First-principles data

According to DFT-HSE06, a two-dimensional crystal of manganese disulphide [No. 164] (3 layers thick) has an ionization energy of 6.0 eV.
According to N12, antimony at the phosphorus position (site 2 of 2) in CaP2N4 [No. 9] (1/8 substitution) has a theoretical largest E_g near the Fermi energy of 2.400 eV and a theoretical ε(lowest unoccupied) − ε(highest occupied) of 2.400 eV.
At the LC-ωPBE level, the neutral cesium self-interstitial in CsLiTeCl6 [No. 149] (simulation box of 27 atoms) (remark: doubtful: a hybrid seldom loses a moment, so this one has probably kept a false state from its start) shows a theoretical largest E_g near the Fermi energy of 4.989 eV, a theoretical ε(lowest unoccupied) − ε(highest occupied) of 0.000 eV, a total magnetic moment per cell of 0.000 μ_B and a maximum local spin moment of 0.000 μ_B.
According to DFT-PBEsol, niobium at the vanadium position (14-fold site) in V3Cr [No. 123] (1/24 substitution) has a DOS near E_F (about ±0.4 eV) of 1.316 states/eV per atom.
At the mBEEF level, LaPtSiGe [No. 38] shows a cell volume per atom of 20 Å³ per atom.
At the DFT-r2SCAN level, the (010) surface of IrNi5 [Amm2] (7.6 Å film) shows an E_surf of 2.4 J/m2.
According to DFT-PBEsol, trinickel aluminide [No. 194] has a cell volume per atom of 11 Å³ per atom.
According to rVV10, a neutral selenium-site vacancy (site 6 of 6) in Hf3ZrS2Se6 [No. 156] (36-atom supercell, elemental reference states) has an energy of formation of 3.0 eV.
At the SCAN level, Al substituting for Hg in HgPo [P3121] (1 in 12) (remark: doubtful: it includes the strain energy of another functional's geometry) shows a ΔE_sub of 0.2 eV.
According to DFT-r2SCAN, silicon at the aluminum position (site 4 of 5) in GaAl5P5As [No. 156] (1/20 substitution) (remark: doubtful) has a total magnetic moment per cell of 0.110 μ_B and a maximum local spin moment of 0.016 μ_B.
According to DFT-PBEsol, lithium at the gallium position in Ca2GaAl2 [No. 12] (1/6 substitution) has a DOS near E_F (about ±0.4 eV) of 0.535 states/eV per atom.
According to DFT-PBEsol, Mg2Ni3As [P63/mmc] has a lowest zone-center optical phonon frequency (negative if imaginary) of 113.2 1/cm.
At the r2SCAN+D3(BJ)-ATM level, SrCd2 [Imma] shows a DOS near E_F (about ±0.2 eV) of 0.625 states/eV per atom.
At the PET-OMAD-S (machine-learned potential) level, bismuth at the zinc position (site 4 of 5) in 15R-zinc(II) sulfide [No. 160] (1/15 substitution) shows a ΔE_sub of 2.7 eV.
At the DFT-HSE06 level, neutral aluminum on the arsenic site (site 2 of 3) in Ga5AlAs3Sb3 [No. 6] (24-atom supercell, elemental reference states) (remark: doubtful: it includes the strain energy of another functional's geometry) shows an energy of formation of 2.4 eV.
At the PBEsol+DMFT level, TiTaGe [No. 189] shows a max. long-lived d moment (PM state) of 0.151 μ_B, a largest instantaneous d-electron local moment of 1.615 μ_B and a mass enhancement factor of 1.111.
According to HSE12s, a (110) film of RuNi2Cu2Al5 (about 8 Å thick (on the ordered crystal's own axes)) has a theoretical band gap of 0.0 eV.
At the DFT-r2SCAN level, lithium at the gold position in SrAu3Ag2 [No. 191] (1/18 substitution) shows a ΔE_sub of -0.3 eV.
According to DFT-PBEsol, SrSn5 [No. 71] has a lowest zone-center optical phonon frequency (negative if imaginary) of 45.74 1/cm.
According to DFT-r2SCAN, the (110) surface of CaLa [No. 129] (7.9 Å slab) has a WF of 2.8 eV.
According to PET-OMAD-S (machine-learned potential), V3SiC [No. 62] has a cell volume per atom of 11 Å³ per atom.
At the DFT-HSE06 level, the (11-20) surface of Ta4AuC2As [No. 187] (4.8 Å slab) shows a theoretical band gap of 0.0 eV.
At the DFT-HSE06 level, gallium at the germanium position in Hf3Ti2Ge3 [No. 193] (1/12 substitution) shows a DOS near E_F (about ±0.4 eV) of 0.380 states/eV per atom.
At the r2SCAN+rVV10 level, a (001) thin film of Ta3GeSi5 (~13 Å thick ({0001} of the parent hexagonal lattice), outermost Si replaced by Ga) shows a WF of 4.1 eV.
According to DFT-HSE06, Zr4Zn2In5 [P2/m] has a cell volume per atom of 21 Å³ per atom.
According to rVV10, a two-dimensional crystal of PtNb2Te6 [No. 12] (1-layer) has a DOS near E_F (about ±0.2 eV) of 0.262 states/eV per atom.
At the DFT-r2SCAN level, the (100) surface of Cd4SSe2Te [No. 121] (6.1 Å slab) shows an ionization energy of 6.2 eV.
According to WC, the (100) surface of Ti3InN [No. 12] (17.7 Å slab) has a WF of 3.6 eV.
At the DFT-r2SCAN level, Cu substituting for Al (site 2 of 2) in D022 NbAl3 [I4/mmm] (1 in 27) shows a DOS near E_F (about ±0.4 eV) of 0.245 states/eV per atom.
According to PET-OMat-S (machine-learned potential), neutral aluminum on the carbon site (next to 6 W) in NbWAlC [No. 164] (32-atom supercell, elemental reference states) has an energy of formation of 4.6 eV.
According to TM, Mn2Pd3 [I4/mmm] (remark: not the ground state; doubtful: it includes the strain energy of another functional's geometry) has an E_form of -0.2 eV/atom.
According to DFT-r2SCAN, Hg substituting for Al in NbPd2Al [P4/mmm] (1 in 8) has an a-axis lattice constant of 2.881 Å, a c lattice constant of 7.391 Å, a mean dopant-site bond length (CN = 12) of 2.770 Å and a ΔV_atom/V_atom of 1.607 %.